HSE06 at r2SCAN's lattice predicts that O on N's site next to O on N's site in β-Si3N4 (space group P63/m) (charge 0, C1 symmetry) (remark: the structure may be metastable in r2SCAN) has a ⟨d(O–Si)⟩ (2 neighbors, defect O with the smaller minimum O–Si distance) of 1.617 Å and a ⟨d(O–Si)⟩ (2 neighbors, defect O with the larger minimum O–Si distance) of 1.640 Å.
r2SCAN predicts that an O–Se defect pair (O$_\text{i}$–Se$_\text{Si}$) in Si-I (Cs geometry, charge q = +1) has a mean bond length d_O–Si from the defect O to its 2 nearest Si atoms (64-atom host supercell, 1×1×1 k-mesh) of 1.615 Å and a net spin magnetic moment of 1 μB.
RPBE at r2SCAN's lattice gives a Ti–O defect pair (Ti$_\text{Si}$–O$_\text{C}$) in 4H-SiC (space group #186) (4H structure, net charge 0, Cs-symmetric geometry) (remark: the ground state's spin is unsure) an average O–Si bond length over 2 bonds to the defect O of 1.708 Å.